We ran r2SCAN+rVV10 on KBrCl (I4/mmm) and found that its highest Γ-point phonon frequency without LO–TO splitting is 254 1/cm, its phonon frequency ω of the strongest Raman-active mode with 120 < ω < 400 cm⁻¹ is 181 1/cm, its Raman efficiency of the most intense line between 120 and 400 cm⁻¹ is 2919.1 10⁻⁹ per cm and steradian, its total Raman scattering efficiency in the 120–400 cm⁻¹ range (excluding LO modes) is 4344.4 10⁻⁹ per cm and steradian and its integrated intensity of the strongest Raman peak between 120 and 400 cm⁻¹ relative to the whole spectrum is 49 %.